crystal & case & functional & remark & Pb-C bond length (4 nearest C atoms) [Å] & radial force constant k$_r$ between Pb and each of its 4 nearest C neighbours [eV/Å²] \\
\hline
3C-silicon carbide & lead-for-silicon substitution, charge-neutral & DFT (PBEsol) & from a small supercell, whose images affect the defect strongly & 2.14 & 11.6 \\